Task: estimate the r2SCAN+SOC result for HfCuAl<sub>2</sub> (space group C2/m).
Answer: volume per atom 15.8 Å³/atom